Within DD-r2SCAN, the (S_O + Ta_Hf) complex in monoclinic hafnium oxide (lowest-energy configuration for each charge state) (remark: the supercell may bias an open shell's anisotropy; not checked against measurements) is found to have a slope of the formation energy with tensile biaxial strain in the (001) plane (charge 0) of -254 meV/% and a slope of the formation energy with tensile strain under uniaxial stress along [100] (charge 0) of -13 meV/%. The (Ta_Hf + V_Zr) complex in ordered Hf0.5Zr0.5O2 (No. 7) (ordered alloy, lowest-energy configuration for each charge state) was studied in r2SCAN (remark: the supercell may bias an open shell's anisotropy; not checked against measurements), where its slope of the formation energy with tensile biaxial strain in the (001) plane (charge -4, Fermi level at the valence band top) equals -76 meV/% and its slope of the formation energy with tensile strain under uniaxial stress along [100] (charge -4, Fermi level at the valence band top) equals 64 meV/%. Within r2SCAN, the (Sb_Sn + V_Sn) complex in rutile tin dioxide (lowest-energy configuration for each charge state) (remark: the supercell may bias an open shell's anisotropy; not checked against measurements) is found to have a slope of the formation energy with tensile biaxial strain in the (001) plane (charge -2, Fermi level at the valence band top) of -107 meV/%, a slope of the formation energy with tensile strain under uniaxial stress along [100] (charge -2, Fermi level at the valence band top, minimum over orientations) of -32 meV/% and a slope of the formation energy with tensile strain under uniaxial stress along [100] (charge -2, Fermi level at the valence band top, maximum over orientations) of -11 meV/%. The (Ca_Al + Y_Al) complex in alpha-alumina (No. 167) (lowest-energy configuration for each charge state) was studied in HSE06 (remark: the supercell may bias an open shell's anisotropy; not checked against measurements), where its slope of the formation energy with tensile biaxial strain in the (001) plane (charge 0) equals -776 meV/%, its slope of the formation energy with tensile strain under uniaxial stress along [100] (charge 0, minimum over orientations) equals -312 meV/% and its slope of the formation energy with tensile strain under uniaxial stress along [100] (charge 0, maximum over orientations) equals -245 meV/%. The (Hf_La + V_O) complex in A-type lanthanum oxide (lowest-energy configuration for each charge state) was studied in DD-r2SCAN (remark: the supercell may bias an open shell's anisotropy; not checked against measurements), where its slope of the formation energy with tensile biaxial strain in the (001) plane (charge +2, Fermi level at the valence band top) equals 252 meV/%, its slope of the formation energy with tensile strain under uniaxial stress along [100] (charge +2, Fermi level at the valence band top, minimum over orientations) equals 48 meV/% and its slope of the formation energy with tensile strain under uniaxial stress along [100] (charge +2, Fermi level at the valence band top, maximum over orientations) equals 50 meV/%. Co on Hf's site in HfSiO4 (I41/amd) (in its lowest form at each charge) was studied in DD-r2SCAN (remark: the supercell may bias an open shell's anisotropy; not checked against measurements), where its slope of the formation energy with tensile biaxial strain in the (001) plane (charge -1, Fermi level at the valence band top) equals 163 meV/%, its slope of the formation energy with tensile strain under uniaxial stress along [100] (charge -1, Fermi level at the valence band top, minimum over orientations) equals 53 meV/% and its slope of the formation energy with tensile strain under uniaxial stress along [100] (charge -1, Fermi level at the valence band top, maximum over orientations) equals 102 meV/%.